First-principles data

Task: estimate the HSE06 hybrid DFT result for Pb2FeNbO6 (Fm-3m) (remark: not the ground state; doubtful: two programs disagree under PBEsol).
Answer: largest local magnetic moment (spin contribution) 4.197 μB
As measured, PbFe0.5Nb0.5O3 (alloy, rhombohedral perovskite, R3) has an ordered moment of 0.8 μB (polycrystal, for Fe, 77 K, neutron diffraction).